Calculated properties

Formula & Case & Functional & Remark & Energy with respect to bulk wurtzite (P63mc) and gas-phase H$_{2}$O at 0 K [meV per cation] & Polymorph energy of the parent crystal versus bulk wurtzite (P63mc) [meV per cation] \\
\hline
a free-standing (110) film of 10 cation layers cut from zinc blende (F-43m) ZnO & indexed on a 4.5 × 4.5 × 4.5 Å cell, 2×2 cell, with 6 H2O taken up on each face per 58 Å² cell & r²SCAN+rVV10 & not checked against measurements & -111.2 & 17.1 \\